{"compound": "TiAl2", "space_group": "C2/m", "system": "(40-1) surface", "method": "DFT-PBEsol", "surface energy [J/m²]": 1.66}
{"compound": "Zr9Sn3C8", "space_group": "R-3m", "system": "(0001) surface", "method": "DFT-r2SCAN", "adsorption energy of whole H2O in r2SCAN [eV]": -0.27}
{"compound": "LiTiO(AsO4)", "space_group": "Pnma", "method": "DFT-r2SCAN", "magnetic moment [μB per atom]": 0.00}
{"compound": "MoIn32Sn15Te16", "space_group": "P-4", "method": "r2SCAN+rVV10", "bulk modulus [GPa]": 38}
{"compound": "PtGe2Te2I2Cl2(0001) surface", "space_group": "P-3m1", "method": "r2SCAN+rVV10", "surface energy [J/m²]": 0.11}
{"compound": "Sc2GeAs", "space_group": "R-3m", "method": "DFT-r2SCAN", "magnetic moment [μB per atom]": 0.00}
{"compound": "CaMn2AsN", "space_group": "Cmcm", "method": "DFT-r2SCAN", "density [g/cm³]": 4.98, "energy above competing phases [meV/atom]": 5, "cohesive energy [eV/atom]": 4.11}
{"compound": "Y6Zr3NbSn6", "space_group": "P312", "system": "(2-1-12) surface", "method": "DFT-r2SCAN", "surface energy [J/m²]": 1.30}
{"compound": "BaHfGe3O9", "space_group": "P-6c2", "method": "DFT-r2SCAN", "formation energy [eV per atom]": -2.50}
{"compound": "CaSmHf3N5", "space_group": "P63mc", "method": "DFT-r2SCAN", "volume [Å³ per atom]": 13.0}
{"compound": "Ca2FeAlO5", "space_group": "Ima2", "method": "r2SCAN+U", "formation energy [eV per atom]": -2.91, "experiment": "formation enthalpy -5080 kJ/mol for Ca4Al2Fe2O10 (298 K)"}
{"compound": "VO2", "space_group": "P63/mmc", "method": "r2SCAN+rVV10", "formation energy [eV per atom]": -2.32, "experiment": "VO2 (α): formation enthalpy -715.5 kJ/mol, or -2.4718 eV/atom (298 K)"}